DFT results

- Cu2HgSnTe4 (I-42m): r2SCAN+rVV10 incompressibility 52 GPa